monoclinic BaSr₃Cu₂As₂O₂ in No. 6 | SOGGA11 | cell volume per atom 23.6 Å^3/atom
monoclinic Mg₂AlGa₃Te₈ in No. 5 | MACE-MPA-0+D3(BJ) (machine-learned potential) | bulk modulus K 35 GPa
tetragonal TaRhAl₂ (1 1 0) in No. 123, 4.1 Å film | DFT (PBEsol) | E_surf 2.06 J/m²
orthorhombic Y₄AsSb₃ in No. 65, Sn_As defect, 1 in 4 | MVS | electronic density of states near the Fermi level (within about 0.4 eV) 0.156 states/eV per atom